formula  case  theory  remark  ΔE(upright or heaped − flat-lying) [eV]
supported Al_4 cluster on the θ-TaN(0001) surface with a complete NH layer in the next N positions  adsorption only, no surface reaction  r2SCAN+rVV10  this method missed its lab check; rests on an intact structure that is metastable against reacting with the surface; the program warned about an electronic state; the slab's magnetism may be an artefact; an idealized termination  -0.91
W_2/m-WO$_3$(001) (clean surface)  adsorption only, no surface reaction  r2SCAN+rVV10  this method missed its lab check; an atom lies within the surface; may include a change of the surface itself; rests on an intact structure that is metastable against reacting with the surface  -0.02
Nb_6 on α-cristobalite SiO$_2$(101) with 4.9 F/nm²  adsorption only, no surface reaction  HSE06+D3(BJ)//r2SCAN+rVV10  the same calculation in r2SCAN+rVV10 missed its lab check; may include a change of the surface itself; rests on an intact structure that is metastable against reacting with the surface  -3.19
Ni_2 cluster on monolayer MoTe$_2$  adsorption only, no surface reaction  r2SCAN+rVV10  this method missed its lab check; an atom lies within the surface; rests on an intact structure that is metastable against reacting with the surface; the flat form isn't level  -0.14
Mn ad-cluster of 2 atoms on a freestanding MoS$_2$ sheet one layer thick, lacking one in 16 of its top S atoms  adsorption only, no surface reaction  rev-vdW-DF2  the same calculation in r2SCAN+rVV10 missed its lab check; only one of the forms has an atom in the vacancy; the heaped form may be barely stable, or a saddle; its magnetic state differs between methods; the flat form isn't level  2.23
Zn_5 on α-Al$_2$O$_3$(0001) with 15.3 μ-OH per nm² (hydroxylated surface)  adsorption only, no surface reaction  rev-vdW-DF2  the same calculation in r2SCAN+rVV10 missed its lab check; the flat form isn't level  -0.29
clean RuO$_2$(110) surface with an adsorbed In_4 cluster  adsorption only, no surface reaction  r2SCAN+rVV10  this method missed its lab check; the slab's magnetism may be an artefact  0.52
a 5-atom Al cluster on bare RuAl(110)  unreacted with the surface  r2SCAN+rVV10  this method missed its lab check; a larger cell may hold a lower, longer shape; the slab's magnetism may be an artefact  1.28
clean NiAl(110) surface with an adsorbed Zn_5 cluster  adsorption only, no surface reaction  RPBE  the same calculation in r2SCAN+rVV10 missed its lab check; the flat form isn't level  0.57
clean TiC(100) surface with an adsorbed Ni_4 cluster  adsorption only, no surface reaction  r2SCAN+rVV10  this method missed its lab check  1.17
clean TaC(100) surface with an adsorbed Sn_6 cluster  adsorption only, no surface reaction  DFT-PBEsol  the same calculation in r2SCAN+rVV10 missed its lab check; a larger cell may hold a lower, longer shape  0.65
cluster of 3 Al atoms on the clean rutile TiO$_2$(110) surface  adsorption only, no surface reaction  DFT-PBEsol  the same calculation in r2SCAN+rVV10 missed its lab check; an atom lies within the surface; the lowest form lies wholly beneath the top layer; the two forms lie at unlike depths, so it's no preference of shape; depends on the slab's thickness  2.98